DFT results

Task: estimate the rev-vdW-DF2 result for an ordered monolayer of the alcohol C18H38O (R-OH → RO* + H*, R = octadecyl, H* on a surface anion) on bare tetragonal SrTiO3(001), TiO2-ended (4.95 molecules per nm², 3 per cell) (remark: this kind of calculation missed its lab check; such changes were mostly too negative; protons moved, so the layer isn't quite the equation's product).
Answer: work function shift relative to the uncoated surface, from the vacuum potential step in the absence of band bending -0.92 eV